Simulation summary

DFT (PBEsol) predicts that In6PBi4Sb [P3m1] has a formation energy of 0.0 eV/atom. DFT (r2SCAN) gives La2OSn2Y2 [I4/mmm, no. 139] a formation energy of -1.6 eV/atom. DFT-LDA gives BCTa2 [P-3m1, no. 164] a formation energy of -0.1 eV/atom. DFT (PBEsol) gives CHfNTi [I-4m2, no. 119] a formation energy of -1.4 eV/atom.